| Formula | Space group | System | Theory | Result |
|---|---|---|---|---|
| In₆LaLi | P4/mmm, no. 123 | +1% uniaxial strain along [110] | LDA | N(E) within ~0.2 eV of EF 0.499 states/eV per atom |
| MgLiSn | F-43m | +1% uniaxial strain along [111] | GGA-PBEsol | N(E) within ~0.2 eV of EF 0.429 states/eV per atom; average electron speed at the Fermi level 8.319 10⁵ m/s; E_strained − E_unstrained 0.177 meV per atom |
| WSi | Cmmm | - | LAK | N(E) within ~0.2 eV of EF 0.506 states/eV per atom |
| ZnPtMg₂ | P4/mmm, no. 123 | on the lattice of Li2PtZn | GGA-PBEsol | N(E) within ~0.2 eV of EF 0.304 states/eV per atom |
| R8 germanium | - | - | r²SCAN | N(E) within ~0.2 eV of EF 0.096 states/eV per atom |
| LiSb₂GaSe₅ | P3m1, no. 156 | - | PBE+D3(BJ) | N(E) within ~0.2 eV of EF 0.213 states/eV per atom |
| Si₂CGe | R3m, no. 160 | +1% uniaxial strain along [0001] | GGA-PBE | N(E) within ~0.2 eV of EF 0.231 states/eV per atom |
| Ga₂Sc₂Li | P4/mbm, no. 127 | -1.2% biaxial strain in the (100) plane | r2SCAN+rVV10 | N(E) within ~0.2 eV of EF 0.695 states/eV per atom |
| V₂SSe₃ | P3m1, no. 156 | -1% biaxial strain in the (0001) plane | optB86b-vdW | N(E) within ~0.2 eV of EF 0.502 states/eV per atom; spin polarization around the Fermi energy -17.64 %; maximum local spin moment 0.767 Bohr magnetons |
| Cu₆PtCo | P6̄m2, no. 187 | - | GGA-PBE | N(E) within ~0.2 eV of EF 0.827 states/eV per atom; spin polarization around the Fermi energy -60.66 %; maximum local spin moment 1.580 Bohr magnetons |
| Ni₂Pt₃CoSi₃ | I4̄m2, no. 119 | - | r²SCAN | N(E) within ~0.2 eV of EF 0.677 states/eV per atom; spin polarization around the Fermi energy -17.72 %; maximum local spin moment 1.297 Bohr magnetons |
| Ni₂Co₂GeSi₃ | Pm, no. 6 | -0.5% biaxial strain in the (001) plane | r²SCAN | N(E) within ~0.2 eV of EF 0.352 states/eV per atom |
| TiZrHf₂Si₄ | Pm, no. 6 | +4.5% biaxial strain in the (001) plane | GGA-PBEsol | N(E) within ~0.2 eV of EF 0.299 states/eV per atom; E_strained − E_unstrained 53.49 meV per atom; mean in-plane stress σ∥ (positive = tensile) 10.96 GPa |
| Al₃P₂As | P3̄m1, no. 164 | +1% biaxial strain in the (0001) plane | LDA | N(E) within ~0.2 eV of EF 0.328 states/eV per atom |
| ReSnS₃Te | P3m1, no. 156 | - | GGA-PBE | N(E) within ~0.2 eV of EF 0.507 states/eV per atom |
| Cu₃Se₂ | Cmm2, no. 35 | -3.6% biaxial strain in the (001) plane | r²SCAN | N(E) within ~0.2 eV of EF 0.761 states/eV per atom; E_strained − E_unstrained 10.32 meV per atom; mean in-plane stress σ∥ (positive = tensile) -2.552 GPa |